First-principles data

r2SCAN on HSE06 geometries predicts that a calcium substitutional on hafnium next to a nitrogen substitutional on oxygen (Ca_Hf–N_O) in baddeleyite-type hafnium(IV) oxide (charge -2, spin 1/2, on the O site with 4 Hf at a mean 2.20 Å, about C1 symmetry, nucleus: N with 3 Hf at 2.14 to 2.19 Å and 1 Ca at 2.48 Å, part of the defect and with the most spin) has an e²Qq/h (¹⁴N) of 5.85 MHz and a Voronoi spin population of the atom of 0.815 electrons.

r2SCAN ΔSCF predicts that an In atom (neighbours O at 2.08, 2.09, 2.11, 2.16 and 2.29 Å; nearest metal Ga at 3.00 Å; 2.31 Å from the defect) at an O vacancy (charge +2; the missing O was bonded to 2 In and 2 Ga; nearest metals Ga at 2.1 Å, In at 2.3 Å, Ga at 2.4 Å, In at 2.7 Å and Ga at 3.3 Å) in amorphous indium gallium zinc oxide with an atomic ratio of In:Ga:Zn = 2:3:1 (remark: not checked against measurements; a learned potential made the glass; without the cell's charged background, about 0.2 eV higher per unit of positive charge) has an In 3d core-level binding energy shift relative to the In average in the defect-free film of 0.46 eV.

harmonic transition-state theory on RPBE//rev-vdW-DF2 gives the splitting of surface-bound H2O2 into 2 surface-bound OH fragments on rhodium(111) with a pre-existing chlorine coverage of 6.0 atoms per nm² (slab cell with a surface area of 1.01 nm²) (remark: an adsorbed state may be short-lived; the saddle has no imaginary mode on a rigid slab; the saddle is mainly another motion than the bond's breaking) a log10 k_fwd (s⁻¹) at 200 °C of 9.7, a log10 k_fwd (s⁻¹) at 300 °C of 10.0 and a log10 k_fwd (s⁻¹) at 400 °C of 10.1.

RPBE on r2SCAN+rVV10 geometries gives the Rh(110)/Hf0.5Zr0.5O2(100)/Rh(110) heterostructure in short circuit with Hf0.5Zr0.5O2 in the P42/nmc phase (8 cation planes thick, ordered alloy, clamped to the polar phase's lattice, pseudocubic indices, fourfold axis in the plane along the polar phase's long axis, fcc Rh strained to fit the film, abrupt single-domain model) (remark: not checked against measurements; the film didn't stay uniform, so its phase and any polarization are only the starting ones) an E − E_polar for the same capacitor stack of 33 meV per formula unit.

HSE06 predicts that In on Ti's site in rutile TiO2 in P42/mnm has an off-center distance of the In dopant, charge state +1 of 0.12 Å.

optB86b-vdW on r2SCAN geometries predicts that interstitial chromium diffusion in AlCTi2 in P63/mmc (remark: not checked against measurements) has a barrier to migration parallel to the (001) plane of 0.27 eV, an E_m (3D), upper bound of 4.48 eV and a solution energy at the highest saddle point, relative to bulk Cr of 2.49 eV.

DD-r2SCAN predicts that As on Zn's site in wurtzite ZnO in P63mc (net spin 1 μB at charge +2 and 0 μB at charge +1) (remark: one charge is never the lowest (negative U); one vibration describes it poorly; from an extrapolated curve; such barriers missed their lab check, and real ones can be far lower) has a classical barrier to hole trapping by the defect in charge state +1, from configuration-coordinate curves of 0.01 eV.

r²SCAN predicts that a silicon vacancy close to the interface between an Al2O3 overlayer and 4H-SiC(0001) (4H-SiC(0001) Si face against Al2O3, interface 1, 5.9 Å into the 4H-SiC, 4 C nearest neighbours) (remark: one site in one model; the defect moves or rebonds away from this site; the same calculation in HSE06 missed its lab check) has a +2/+1 trap level above the valence band edge of 4H-SiC of 0.96 eV, a +1/0 trap level above the valence band edge of 4H-SiC of 1.65 eV and a 0/-1 trap level above the valence band edge of 4H-SiC of 1.21 eV.

r²SCAN predicts that an In atom (neighbours O at 2.10, 2.11, 2.12, 2.15 and 2.23 Å; nearest metal Zn at 2.98 Å; 4.83 Å from the defect) at an O vacancy holding one H (charge 0; as H on metal; the missing O was bonded to 1 Ga and 2 Zn; nearest metals Zn at 1.7 Å, Ga at 1.8 Å, Zn at 2.1 Å, Zn at 3.1 Å and Zn at 3.2 Å) in amorphous indium gallium zinc oxide with an atomic ratio of In:Ga:Zn = 1:1:4 (remark: a learned potential made the glass; it may ionize in a larger cell; this form is never the stable one in HSE06) has a s-projected atomic spin population (PAW sphere) of 0.005 electrons, a p-orbital spin population in the atom's PAW sphere of 0.002 electrons and a d-orbital spin population in the atom's PAW sphere of 0.001 electrons.

TASK on r2SCAN geometries gives titanium-doped InP (F-43m) with a dopant concentration of 6.1×10²⁰ atoms/cm³ (3.12% of the indium replaced) (neutral dopant superlattice, lattice fixed at the undoped r2SCAN+rVV10 value, -42m site, without SOC) (remark: not checked against measurements; another form is close in energy, and other methods may prefer it) an average energy of the spin-majority Ti d-derived level within the conduction band, referenced to the valence-band maximum of 2.25 eV, a bottom of the majority-spin titanium d band within the conduction band above the valence-band edge of 2.01 eV, a majority-spin Ti d band top in the conduction band, referenced to the valence band maximum of 2.54 eV, a filling fraction of the majority-spin Ti d state in the conduction band of 0.0 % and a titanium share of the majority-spin Ti d band in the conduction band of 62 %.

ωB97X-D3(BJ) predicts that the pre-reaction complex of the gas-phase ligand exchange Hf(CH3O)2(CH3)2 + Al(CH3)3 → Hf(CH3O)(CH3)3 + Al(CH3O)(CH3)2 (spin multiplicity 1) has a d(Hf–O) for the bond broken by the reaction of 1.92 Å, a Mayer bond index of the Hf-O bond that the reaction cleaves of 1.11, a d(Al–C) for the bond broken by the reaction of 2.03 Å, a Mayer bond index of the Al-C bond that the reaction cleaves of 0.79, a distance between the Hf and C atoms that become bonded in the reaction of 2.62 Å and a Mayer bond order (MBO) of the Hf–C bond created during the reaction of 0.32.

PBEsol ΔSCF on r2SCAN+rVV10 geometries predicts that an N atom (bonded to 2 H and C, and to Al of the surface; donating an H bond to O) of intact adsorbed aniline on α-Al2O3(0001) after hydroxylation, with 5.1 OH/nm² in terminal and 5.1 OH/nm² in bridging positions (0.73 nm⁻² coverage) (remark: not checked against measurements; at best metastable, as a reacted form is lower; a bond of the surface opens) has a ΔBE(N 1s) vs. N bonded to 2 H and C in C6H5NH2(g) of 1.14 eV.

HSE06 gives an iridium substitutional on titanium (Ir_Ti) in tetragonal strontium titanium trioxide (charge +1, spin 1, about C1 symmetry, nucleus: Ti with 6 O at 1.86 to 2.11 Å, 3.99 Å from the atom with the most spin, mean of 2 alike) (remark: not checked against measurements; some of the distortion may be the host's own) a quadrupole coupling constant eQV_zz/h for titanium-47 of 17.4 MHz and an EFG asymmetry parameter η of 0.34.

RPBE on r2SCAN+rVV10 geometries gives a short-circuited TiN(111)/Al0.67Sc0.33N(0001)/TiN(111) capacitor with a wurtzite film and Ti-terminated electrodes (8 cation planes thick, ordered alloy with zigzag chains of the rarer cation, rock-salt TiN strained to fit the film, abrupt single-domain model, with 1/3 N removed and 1/3 O added for each outermost cation at its top interface, polarized toward the top interface) (remark: not checked against measurements; the electrode is strained by up to 5.6%) a Φ_n(top interface) − Φ_n(stoichiometric top interface) of -0.89 eV.

r2SCAN+rVV10 predicts that one N2 molecule in amorphous-phase Nb2O5 (most stable site in a single supercell, center 1.13 Å from the nearest unperturbed host atom, shortest guest–host distance d(N–O) = 2.66 Å, static) (remark: a learned potential made the glass; bonds of the glass change; the energy may include a settling of the glass) has an ω_harm of the guest (highest mode, fixed host) of 2480 cm-1, a 2nd highest harmonic vibrational wavenumber of the guest in the rigid glass of 250 cm-1, a 3rd highest harmonic eigenfrequency of the guest with the glass immobilised of 210 cm-1, a 4th highest harmonic normal-mode frequency of the gas species with the glass network fixed of 150 cm-1, a 5th highest harmonic normal-mode frequency of the gas species with the glass network fixed of 150 cm-1 and a 6th highest harmonic normal-mode frequency of the gas species with the glass network fixed of 80 cm-1.

r2SCAN+rVV10+SOC predicts that Cr on W's site in free-standing monolayer WSSe (Janus 2H) (remark: such values missed their lab check) has a trap level E_t − E_v (1−/2−) of 2.33 eV, a trap depth E_c − E_t (1−/2−) of -0.76 eV and an ε(-1/-2) vs. vacuum of -3.09 eV.

DD-r2SCAN gives N on O's site in HfZrO4 in Pc (on the O site with 2 Hf + 2 Zr neighbours at a mean 2.19 Å, net spin 1 μB at charge +6 and 0 μB at charge +5) (remark: it has rearranged away from the named sites; one charge is never the lowest (negative U); an unsure charge correction; a lower structure may be missing; such values missed their lab check) a full width at half maximum of the emission band at 0 K for electron capture at charge +6 of 0.53 eV.

rev-vdW-DF2 predicts that the reaction cyclo[CH(SiCl)CHCHCHCH]* → cyclo[CH(Si)CHCHCHCH]* + Cl* on Si/Ti-terminated Ti5Si3(0001) (remark: the program warned about an electronic state) has a Cl-Si bond length in the transition state (breaking bond) of 2.64 Å, a ν‡ (magnitude of the imaginary frequency, fixed slab) of 65 cm-1, a Bader charge on the adsorbate in the transition state (net) of -1.94 e and a ΔE_ZPE‡ for the forward reaction of -0.01 eV.

HSE06 on r2SCAN geometries gives a Zn atom (bonded to 3 O; to 4 O without the defect; 3.51 Å from the defect) at an O vacancy holding one H (charge -1; as H on metal; the missing O was bonded to 1 In and 3 Zn; nearest metals Zn at 1.9 Å, Zn at 2.0 Å, Zn at 2.1 Å, In at 2.6 Å and Zn at 3.1 Å) in amorphous oxide of In and Zn in the atomic ratio 1:5 (remark: such values missed their lab check; a learned potential made the glass; metals trap two of the electrons, and in HSE06 such forms are almost never as stable as charge +1) a nuclear quadrupole coupling constant C_Q of ⁶⁷Zn of 13.6 MHz.

r2SCAN+rVV10 gives the reaction TiCl3* → TiCl2* + Cl* (further dissociation; following TiCl4 → TiCl3* + Cl*; the grafted Ti is bonded to three Pt of the surface) on bare Pt(111) (1.07 nm² cell) (remark: its electronic state is in doubt; the saddle covers only part of the step; the saddle may be that of another motion) a zero-point correction to the activation barrier of 0.00 eV.

HSE06 predicts that a manganese substitutional on gallium next to a vacant gallium site (Mn_Ga–Vac_Ga) in GaN (gallium mononitride) (charge +1, spin 2, about C1 symmetry, nucleus: Ga with 4 N at 1.92 to 1.95 Å, 5.57 Å from the atom with the most spin) (remark: a state with opposed spins is lower; the ground state is unsure) has a ⁶⁹Ga quadrupole coupling constant of 11.8 MHz, an EFG asymmetry parameter η of 0.66, a Voronoi spin population of the atom of -0.005 electrons, a s-projected spin magnetization within the atom's PAW sphere of -0.006 electrons, a p-orbital spin population in the atom's PAW sphere of -0.011 electrons and a d-orbital spin population in the atom's PAW sphere of 0.009 electrons.

ωB97M-V/SMD//B3LYP-D4 gives Ga–O bond cleavage in GaF2(H2O)-OGa(OH)2(H2O) (a cluster model of Ga2O3) by HF together with H3O⁺ in aqueous solution (reactants plus 3 explicit H2O, preformed etchant complex conc. 1 M, incoming group attaches to the metal first) (remark: this method missed its lab check; the metal has fewer neighbors than in many solids, so may react far more easily than its film; the metal may hold too few waters; ωB97M-V's barriers on metals are below measured ones; forms with a further bridge, which can be much lower, were left out) a Δ‡G at 25 °C (greatest increase from the reactants or any preceding local minimum) of 47.9 kJ mol⁻¹ and a log10 of the Eyring rate constant per bond (s⁻¹) at 25 °C and 1 M preassociated etchant of 4.4.

rev-vdW-DF2 predicts that the band of the antisymmetric Ir-N stretch of NH2 bonded to two Ir (2 modes per cell) at the reacting site after the step N2H4 → NH2* + NH2* (N2H4 dissociates at its N-N bond) on bare (111)-oriented Ir (1.0 nm² per periodic cell) (remark: not checked against measurements; the product may have lower forms) has an infrared band strength per cell for out-of-plane polarisation of 0.0 km/mol.

HSE06-D3(BJ)//r2SCAN+rVV10 predicts that the ligand transfer F* + WCl6 → Cl* + WFCl5, which hands Cl to a top Si atom (originally bonded to 3 O and 1 F) on α-cristobalite SiO2(101) with 4.9 × 10¹⁴ F atoms per cm² (1.63 nm² slab cell) (remark: r2SCAN+rVV10 missed its lab check on barriers) has an energy barrier from the adsorbed state of 1.94 eV, an E_TS − E_separated reactants of 1.39 eV, an E_a,rev (from the adsorbed products) of 1.65 eV and an overall activation barrier including product desorption (maximum energy increase from any state to a subsequent one) of 1.94 eV.

RPBE//rev-vdW-DF2 predicts that the reaction Co(CH2CHCH2)(CO)3* → Co(CH2CHCH)(CO)3* + H* on Si-terminated CoSi2(111) precovered with 8.1 Cl per nm² (1.49 nm² cell) (remark: the barrier may be too high, as the path starts above the reactants' lowest state; the layer rearranges into a higher form than its reference, and a lower one may exist) has a saddle-point energy with respect to the gaseous reactant of 3.41 eV.

r2SCAN+rVV10 gives one O atom on free-standing monolayer h-BN with a four-atom hole (one N and its three neighbours) (where it lands) a highest harmonic vibrational frequency of the guest (sheet fixed) of 755 cm-1, a 2nd highest guest harmonic frequency in the rigid-sheet approximation of 712 cm-1 and a 3rd highest harmonic vibrational frequency of the guest (sheet fixed) of 188 cm-1.

optB88-vdW//rev-vdW-DF2 gives ZrF3 on the Al-terminated (110) surface of D0₂₃ ZrAl3 (remark: the same calculation in rev-vdW-DF2 missed its lab check) an E_ad (negative = bound) of -2.73 eV and a ΔE_f (vs. Zr(s), HF(g), H2(g)) of -6.25 eV.

binary-encounter-Bethe (BEB) theory on G0W0 levels//ωB97X-D3(BJ) gives gaseous Ir(acac) (name: (acetylacetonato)iridium) (remark: not checked against measurements) a total EI cross section (50 eV) of 24.5 Å², a total EI cross section (70 eV) of 25.6 Å², a total EI cross section (100 eV) of 24.8 Å², a total EI cross section (200 eV) of 19.8 Å², a total EI cross section (500 eV) of 11.7 Å² and a total EI cross section (1000 eV) of 7.13 Å².

HSE06 gives a rhenium substitutional on calcium (Re_Ca) in fluorite calcium difluoride a ZPL energy for electron capture by the +2 charge state of 4.75 eV, a lattice relaxation energy for electron capture by the +2 charge state of 1.45 eV, an average vibrational quantum for electron capture by a centre of charge +2 of 61 meV, a S (Huang–Rhys, lower bound) for e⁻ capture at q = +2 of 24.0, a classical electron capture barrier for charge state +2 of 1.87 eV and a luminescence band maximum for radiative capture of an electron by the defect with charge +2 of 3.30 eV.

PBEsol ΔSCF on r2SCAN+rVV10 geometries gives a C atom (bonded to H, O and 2 C) of intact adsorbed AlMe2(OiPr) on clean β-Si3N4(0001) surface (0.67 nm⁻² coverage) (remark: its lab check passed, but had no case like this; the surface is metastable, as it has a lower form; at best metastable, as a reacted form is lower) a binding energy E_b of the carbon 1s level with respect to the vacuum level of the surface without adsorbates (calibrated to one measured line) of 292.76 eV.

binary-encounter-Bethe (BEB) theory on Hartree-Fock orbitals with an ωB97M-V threshold predicts that gaseous GaF(NH2) (name: amidofluorogallium) (remark: this method missed its lab check) has a maximum total EI cross section of 6.18 Å².

r²SCAN predicts that Ni substituting for Al at the coincidence interface of NiAl(110) with N-terminated wurtzite AlN(000-1) (one antisite atom per 0.93 nm², matched at 8:11 surface cells, rotated by 12.4°, AlN strained by 3.7% and -2.7%) (remark: this method missed its lab check; an idealized interface, with no sites tried inside the AlN; the conductor would break within itself first) has a Rice–Wang change in the work of separation per antisite atom on the NiAl fracture surface (negative if embrittling) of 0.27 eV and a ΔW_sep, antisite on the NiAl fracture surface, per unit area of 0.05 J/m2.